compound, space group, system, theory, density of electronic states g(E) within roughly 0.4 eV on either side of the Fermi level [states/eV per atom]
lanthanum rhodium phosphide LaRh2P2, P3221, "neutral rhodium-on-phosphorus antisite, 30-atom cell", r2SCAN+SOC, 0.447